Simulation summary

[DFT (PBE)] (110) half-Heusler CoSbTa surface, film 6.3 angstroms in thickness: surface energy = 1.14 J m⁻²
[MACE-MPA-0 (machine-learned potential)] (101) AlTh₂ surface (I4/mcm, no. 140), film 6.7 angstroms in thickness: surface energy = 1.12 J m⁻²